First-principles data

niobium tetrafluoride [I4/mmm] was studied in HSE06+D3(BJ), where its density of states within about 0.4 eV of the Fermi energy equals 0.223 states/eV per atom. Within DFT (r2SCAN), the cobalt hafnium niobium silicide Co₄HfNbSi₄ [Cmmm] is found to have a density of states within about 0.4 eV of the Fermi energy of 0.479 states/eV per atom, a maximum phonon frequency at Γ (simulation cell) of 546.7 cm-1 and a Co₂HfSi₂–Co₂NbSi₂ mixing energy (I4/mmm endmembers as reference) of 3.033 meV atom⁻¹. Within DFT (r2SCAN), Pd3Ni3CuAu2In3 [P-1] (remark: doubtful: the average over energy may be far from the value at the Fermi level itself, and can even change the other way) is found to have a density of states within about 0.4 eV of the Fermi energy of 0.389 states/eV per atom. intermetallic Sc₃RuAl₂ [P4/mmm] was studied in vdW-DF-cx, where its density of states within about 0.4 eV of the Fermi energy equals 0.403 states/eV per atom. CdPb3Se4 [Pm-3m] was studied in hybrid DFT (HSE06), where its density of states within about 0.4 eV of the Fermi energy equals 0.081 states/eV per atom, its modulus of rigidity (Hill average) equals 28.37 GPa, its E_Hill equals 72.17 GPa, its maximum phonon frequency at Γ (simulation cell) equals 94.14 cm-1, its Poisson's ratio (Hill) equals 0.272 and its polycrystalline P-wave velocity equals 3.403 km s⁻¹. HfZr2As4 [I-42d] was studied in rev-vdW-DF2, where its density of states within about 0.4 eV of the Fermi energy equals 0.251 states/eV per atom. Within HSE12, the barium titanium rhodium phosphide BaTiRhP₂ [F222] is found to have a density of states within about 0.4 eV of the Fermi energy of 0.274 states/eV per atom. intermetallic AuPd₂ [Fm-3m] was studied in rev-vdW-DF2, where its density of states within about 0.4 eV of the Fermi energy equals 1.803 states/eV per atom.